Computed values

PBEsol ΔSCF on r2SCAN+rVV10 geometries run on clean (0001) surface of β-Si3N4, Si atom (in SiH2; bonded to 2 H, and to N and Si of the surface) of reacted Si2H6 (split into SiH2 (on N and Si), H (on Si) and SiH3 (on N and Si)), adsorbed at an areal density of 0.67/nm² (remark: its lab check passed, but had no case like this; the surface is metastable, as it has a lower form; other products may be lower) finished: BE(Si 2p3/2) relative to E_vac of the surface prior to adsorption (single-line experimental calibration) = 106.24 eV, ΔBE(Si 2p3/2) vs. the substrate peak = -0.48 eV